First-principles data

When Ge₂Si₂C (R3m) (biaxial ε_∥ = -1%, (0001) plane) is calculated with PBE+D3(BJ), the density of states within about 0.2 eV of the Fermi level is 0.164 states/eV per atom.
We ran GGA-PBEsol on the molybdenum cobalt silicide MoCoSi₄ (R3̄m) (external pressure of 10 GPa) and found that its density of states within about 0.2 eV of the Fermi level is 0.388 states/eV per atom.
We ran r²SCAN on the lead tin germanide Pb₂SnGe (P4̄m2) (under uniaxial strain of -2% in the [110] direction) and found that its mean transverse strain is 0.772 %.
When RuAsP (Pmn2₁) (-2.25% strain along [001], no Poisson relaxation) is calculated with PET-MAD-S 1.6+D3(BJ) (machine-learned potential), the lowest optical phonon at the zone centre (negative if imaginary) is 128.5 cm⁻¹.
When Zn₆B₂C₃O₃ (Pmm2) (external pressure of 12 GPa) is calculated with GGA-PBE, the density of states within about 0.4 eV of the Fermi level is 0.196 states/eV per atom.
When HfSiO₄ (hafnium orthosilicate) (P312) is calculated with r²SCAN (remark: doubtful: it includes the strain energy of another functional's geometry), the formation energy is -3.30 eV per atom. In experiments on HfSiO4 (hafnon (zircon structure), I41/amd), the formation enthalpy is -2050.6 kJ/mol (298 K, drop solution calorimetry).
When SnSiC₂ (P3m1) (under uniaxial strain of -3% in the [0001] direction) is calculated with HSE06@PBE, the theoretical band gap is 1.58 eV.
When Mn₃TeO₆ (manganese orthotellurate) (R3̄) is calculated with PBE+U (remark: not the ground state), the largest spin moment on one atom is 4.533 μB.
We ran GLLB-SC on a nanosheet of Ge₂SeTe (uniaxial ΔL/L_0 = -2% along the in-plane direction orthogonal to a shortest lattice vector) and found that its mean electron effective mass is 0.15 electron masses.
We ran r²SCAN on WMoIrCoCu4 (Amm2) and found that its density of states within about 0.2 eV of the Fermi level is 0.879 states/eV per atom.
When TiNbN2 (P-6m2) (+2% uniaxial strain along [0001]) is calculated with optB88-vdW, the density of states within about 0.2 eV of the Fermi level is 0.460 states/eV per atom, the mean Fermi velocity is 3.447 10⁵ m/s, the energy relative to the unstrained cell is 7.073 meV/atom and the uniaxial stress, positive in tension is 11.23 GPa.
When VAlO3 (R3c) (spins ferromagnetic) is calculated with GGA-PBEsol, the net magnetic moment is 0.40 μB per atom.
We ran GGA-PBEsol on the potassium bismuth titanium oxide KBiTi₂O₆ (P4/mmm) (external pressure of 10 GPa) and found that its theoretical band gap is 1.98 eV. Experiment gives K0.5Bi0.5TiO3 (alloy, P4mm) at ambient pressure an optical gap of 3.01 eV (ceramic, direct-gap Tauc plot, UV-visible Tauc plot).
We ran PBE+U on the thallium cobalt manganese oxide Tl₃CoMnO₈ (P2₁/m) and found that its formation energy is -1.02 eV per atom.
We ran PBE+D4 on Sr2Hg2CTe (P-6) (at 1.5 GPa) and found that its density of states within about 0.4 eV of the Fermi level is 0.293 states/eV per atom.
We ran r²SCAN on intermetallic Ag₆ZnSn (Pmm2) (external pressure of 2.5 GPa) and found that its longest distance from Ag to its first shell of neighbours is 3.038 Å and its change in volume is -2.429 %.